First-principles data

According to DFT (r2SCAN), Pd₃YbS₄ in Pm3̄n has a density of 7.00 g/cm³, an energy above competing phases of -32 meV/atom, a cohesive energy of 4.26 eV/atom and a states at Fermi level of 0.74 per eV per atom.

According to DFT (r2SCAN), YAs₂P₃ in P2₁/m has a density of 4.16 g/cm³, an energy above competing phases of 115 meV/atom and a cohesive energy of 3.86 eV/atom.

According to r2SCAN+rVV10, P3H12IBr2 in R-3c has a density of 2.17 g/cm³ and a cohesive energy of 2.53 eV/atom.

At the DFT (r2SCAN) level, Rh₂B in Pnma shows a density of 10.45 g/cm³, an energy above competing phases of 83 meV/atom, a cohesive energy of 5.92 eV/atom and a states at Fermi level of 0.77 per eV per atom.

According to optB86b-vdW, HgSbF₃ in R3m has a density of 5.88 g/cm³ and an energy above competing phases of 106 meV/atom.

At the DFT (r2SCAN) level, calcium magnesium silicide in Pnma shows a density of 2.24 g/cm³, an energy above competing phases of -80 meV/atom and a cohesive energy of 3.32 eV/atom.

At the DFT (r2SCAN) level, Pb₅Sc₆ in Ibam shows a density of 8.03 g/cm³, an energy above competing phases of -4 meV/atom, a cohesive energy of 4.04 eV/atom and a states at Fermi level of 0.62 per eV per atom.

According to DFT (r2SCAN), Zn₄MgSrP₄ in C2/m has a density of 4.34 g/cm³, an energy above competing phases of 28 meV/atom and a cohesive energy of 2.93 eV/atom.

According to r2SCAN+D4, Ta2BSe2 in R-3m has a density of 10.05 g/cm³, an energy above competing phases of 139 meV/atom and a states at Fermi level of 0.47 per eV per atom.

According to DFT (r2SCAN), NbAsS in Immm has a density of 6.27 g/cm³, an energy above competing phases of 142 meV/atom, a cohesive energy of 4.89 eV/atom and a states at Fermi level of 0.46 per eV per atom.

According to rev-vdW-DF2, tr6-calcium digermanide has a density of 4.38 g/cm³, an energy above competing phases of -44 meV/atom and a states at Fermi level of 0.12 per eV per atom.

According to DFT (r2SCAN), GaMoGe₂ in P4₂/mnm has a density of 6.85 g/cm³, a cohesive energy of 4.07 eV/atom and a states at Fermi level of 0.089 per eV per atom.

At the r2SCAN+rVV10 level, ZrGaS₃ in R3m shows a density of 3.83 g/cm³, an energy above competing phases of 3 meV/atom and a cohesive energy of 5.03 eV/atom.

At the r2SCAN+rVV10 level, Bi₅NbBa₃ in P6₃/mcm shows a density of 8.42 g/cm³, a cohesive energy of 3.64 eV/atom and a states at Fermi level of 0.578 per eV per atom.

According to optB86b-vdW, AlInPbSe₃ in P3m1 has a density of 6.38 g/cm³, an energy above competing phases of 111 meV/atom and a states at Fermi level of 0.12 per eV per atom.

According to DFT (PBEsol), IrRh₄Sc₂P₂ in P4/mmm has a density of 9.55 g/cm³ and a states at Fermi level of 0.45 per eV per atom.

At the r2SCAN+rVV10 level, ZnHgSiTe₄ in I4̄ shows a density of 6.23 g/cm³, an energy above competing phases of 3 meV/atom and a cohesive energy of 2.71 eV/atom.

According to DFT (r2SCAN), MoVTiB₂ in Pmc2₁ has a density of 6.62 g/cm³, an energy above competing phases of 33 meV/atom, a cohesive energy of 6.19 eV/atom and a states at Fermi level of 0.24 per eV per atom.

According to DFT (r2SCAN), TiCa₂O₄ in Pbam (treated as non-magnetic) has a density of 3.77 g/cm³ and a cohesive energy of 6.23 eV/atom.

According to DFT (PBEsol), Al₂Th₂C₃ in C2/m has a density of 8.52 g/cm³ and a states at Fermi level of 0.23 per eV per atom.

According to DFT (PBEsol), BaRu2Sb2 in I4/mmm has a density of 8.26 g/cm³ and a states at Fermi level of 0.33 per eV per atom.

According to r2SCAN+rVV10, perovskite rubidium calcium hydride has a density of 2.36 g/cm³, an energy above competing phases of 13 meV/atom and a cohesive energy of 2.53 eV/atom.

At the r2SCAN+rVV10 level, ScAgTe₂ in R3̄m shows a density of 6.39 g/cm³, an energy above competing phases of 63 meV/atom and a cohesive energy of 3.94 eV/atom.

According to DFT (r2SCAN), rubidium tungstate in Cmcm has a density of 4.54 g/cm³, an energy above competing phases of 18 meV/atom and a cohesive energy of 5.32 eV/atom.